First-principles data

C15 LaRu2 (space group Fd-3m)
functional: rev-vdW-DF2
net spin moment: 0.00 Bohr magnetons per atom